Simulation summary

crystal	functional	remark	energy barrier measured from the isolated adsorbed reactants [eV]
adsorbed NH + adsorbed O → adsorbed OH + adsorbed N over Ru(10-11)	rev-vdW-DF2	this method missed its lab check	1.43
reaction CH3C(C)CH2* + O* → CH3C(C)CH* + OH* on the Mo(110) surface	rev-vdW-DF2	this method missed its lab check	1.25